DFT results

HSE gives UPdSb (P63/mmc) (remark: doubtful: it includes the strain energy of another functional's geometry) a formation enthalpy of -0.81 eV/atom.
GGA-PBEsol predicts that KCu3S2 (R-3m) has a formation enthalpy of -0.33 eV/atom.
SOGGA gives EuAgTeF (P4/nmm) a formation enthalpy of -1.86 eV/atom.
PET-OMat-S (machine-learned potential) predicts that HgPb4Se4Te (I4mm) has a formation enthalpy of -0.41 eV/atom.
PET-OMat-S (machine-learned potential) gives BaNiCu2 (R3m) a formation enthalpy of -0.02 eV/atom.
BLYP predicts that FeCoSe3 (Cmc2_1) (remark: doubtful: it includes the strain energy of another functional's geometry) has a formation enthalpy of -0.02 eV/atom.
WC predicts that CoPt2Ni (P4/mmm) has a formation enthalpy of -0.08 eV/atom.
MACE-MPA-0 (machine-learned potential) predicts that MgCdPbSnTe4 (P2/m) has a formation enthalpy of -0.46 eV/atom.